{"formula": "P1 Sb1 Se2 Te1", "sg": "Cm", "xc": "r2SCAN+rVV10", "remark": "doubtful: it includes the strain energy of another functional's geometry", "formation energy [eV/atom]": -0.05}
{"formula": "FeCu4In", "sg": "F-43m", "xc": "r2SCAN", "remark": "not the ground state; without LO-TO splitting", "highest zone-center phonon frequency [cm-1]": 345}